Calculated properties

Si diffusion along the (10-13)[1-210] symmetric tilt grain boundary in hcp Ru
functional: DFT (r2SCAN)
remark: this method missed its lab check
solute segregation energy from the preferred site in bulk ruthenium (negative for binding): -0.70 eV